Simulation summary

Within r²SCAN, an O atom (bonded to 3 In; to 3 In and 1 Zn without the defect; 3.92 Å from the defect) at an O vacancy holding two H (charge 0; as two H on metals; the missing O was bonded to 1 In, 1 Ga and 2 Zn; nearest metals Ga at 1.9 Å, Zn at 2.1 Å, Zn at 3.1 Å, In at 3.3 Å and In at 3.4 Å) in InGaZnO4 quenched into the amorphous state at 270 K ps⁻¹ (remark: not checked against measurements; a learned potential made the glass; includes a lasting rearrangement of the glass; with the core hole its sign may differ) is found to have an O 1s XPS binding energy shift (initial-state approximation) referenced to the mean of all O sites in the defect-free film of -0.12 eV and an O 1s binding energy shift in the initial-state approximation, relative to the same atom without the defect of 0.07 eV.